CaVB4 (space group P6/mmm)
functional: revTPSS
density of electronic states g(E) within roughly 0.4 eV on either side of the Fermi level: 0.333 states/eV per atom

Ba2Ag3ZnAl4 (space group P-4m2), neutral Ag on the Al site (Ag(Al)) (site 1 of 3), 40-atom cell
functional: DFT (PBEsol)
density of electronic states g(E) within roughly 0.4 eV on either side of the Fermi level: 0.615 states/eV per atom

orthorhombic Pd2Sn, substitutional In impurity at the Sn site (In(Sn)), 1 in 8
functional: DFT (r2SCAN)
density of electronic states g(E) within roughly 0.4 eV on either side of the Fermi level: 0.320 states/eV per atom

BaCd2 (space group Imma), Sr substituting for Ba, 1 in 8
functional: vdW-DF-cx
density of electronic states g(E) within roughly 0.4 eV on either side of the Fermi level: 0.752 states/eV per atom

cubic titanium trialuminide, substitutional Co impurity at the Ti site (Co(Ti)), 1 in 8
functional: DFT (PBEsol)
density of electronic states g(E) within roughly 0.4 eV on either side of the Fermi level: 0.499 states/eV per atom

Cr2Rh (space group Fd-3m)
functional: r2SCAN+rVV10
density of electronic states g(E) within roughly 0.4 eV on either side of the Fermi level: 0.787 states/eV per atom

Cu3AsS2Se2 (space group Fmm2), substitutional P impurity at the As site (P(As)), 1 in 4
functional: r2SCAN+D3(BJ)
density of electronic states g(E) within roughly 0.4 eV on either side of the Fermi level: 0.219 states/eV per atom

MnAsS4, 2D form
functional: DFT (PBEsol)
density of electronic states g(E) within roughly 0.4 eV on either side of the Fermi level: 0.284 states/eV per atom
spin polarization P close to the Fermi level: -49.73 %
largest on-site spin moment: 2.217 μB

Ba2SrCa (space group Cm)
functional: rev-vdW-DF2
density of electronic states g(E) within roughly 0.4 eV on either side of the Fermi level: 1.330 states/eV per atom

MgLaCu2Ga2 (space group C2/m)
functional: r2SCAN+SOC
density of electronic states g(E) within roughly 0.4 eV on either side of the Fermi level: 0.531 states/eV per atom

Co4PtNi15 (space group P4/mmm)
functional: hybrid DFT (HSE06)
density of electronic states g(E) within roughly 0.4 eV on either side of the Fermi level: 0.364 states/eV per atom
spin polarization P close to the Fermi level: -38.34 %
largest on-site spin moment: 2.251 μB

B20 PtAl (space group P213), substitutional Co impurity at the Pt site (Co(Pt)), 1 in 32
functional: r2SCAN+SOC
remark: doubtful
density of electronic states g(E) within roughly 0.4 eV on either side of the Fermi level: 0.231 states/eV per atom

rocksalt indium arsenide, neutral In on the As site (In(As)), 32-atom cell
functional: DFT (PBEsol)
density of electronic states g(E) within roughly 0.4 eV on either side of the Fermi level: 0.459 states/eV per atom

HfRh4Zn2Si (space group P4/mmm)
functional: HSE12
density of electronic states g(E) within roughly 0.4 eV on either side of the Fermi level: 0.165 states/eV per atom

Co3PtAl4 (space group P4/mmm), substitutional Ir impurity at the Co site (Ir(Co)) (site 3 of 3), 1 in 12
functional: DFT (PBEsol)
density of electronic states g(E) within roughly 0.4 eV on either side of the Fermi level: 0.452 states/eV per atom

4H hexagonal silver, Fe substitutional (Fe(Ag)) (site 1 of 2), 1 in 36
functional: DFT (PBEsol)
density of electronic states g(E) within roughly 0.4 eV on either side of the Fermi level: 0.345 states/eV per atom
spin polarization P close to the Fermi level: -21.08 %
largest on-site spin moment: 3.003 μB

KZrTe2 (space group R3m), Sb substituting for Te (site 2 of 2), 1 in 14
functional: OFR2
density of electronic states g(E) within roughly 0.4 eV on either side of the Fermi level: 0.546 states/eV per atom

silver indium sulfide (AgInS2) (space group Pmn21), substitutional Te impurity at the S site (Te(S)) (next to 1 Ag and 3 In), 1 in 16
functional: DFT (PBEsol)
density of electronic states g(E) within roughly 0.4 eV on either side of the Fermi level: 0.074 states/eV per atom

A15 Nb3Si, substitutional Li impurity at the Nb site (Li(Nb)), 1 in 24
functional: r2SCAN+SOC
density of electronic states g(E) within roughly 0.4 eV on either side of the Fermi level: 0.867 states/eV per atom

FeRhNi6 (space group P-6m2), neutral Ni vacancy defect (Vac(Ni)) (site 2 of 2), 24-atom cell
functional: DFT (r2SCAN)
density of electronic states g(E) within roughly 0.4 eV on either side of the Fermi level: 0.900 states/eV per atom
spin polarization P close to the Fermi level: -62.89 %
total magnetic moment per cell: 25.52 μB
largest on-site spin moment: 3.275 μB

Mn2Ni3Cu (space group P4/mmm)
functional: DFT (r2SCAN)
density of electronic states g(E) within roughly 0.4 eV on either side of the Fermi level: 0.403 states/eV per atom
spin polarization P close to the Fermi level: -25.68 %
largest on-site spin moment: 3.717 μB

Ti2CdAu (space group P21/m)
functional: BEEF-vdW
density of electronic states g(E) within roughly 0.4 eV on either side of the Fermi level: 0.819 states/eV per atom

PtNi7Ge8 (space group Cm)
functional: DFT (r2SCAN)
density of electronic states g(E) within roughly 0.4 eV on either side of the Fermi level: 0.310 states/eV per atom

Sc2IrCu (space group P4/mmm), neutral Ir-on-Cu antisite, 32-atom cell
functional: DFT (PBEsol)
density of electronic states g(E) within roughly 0.4 eV on either side of the Fermi level: 0.560 states/eV per atom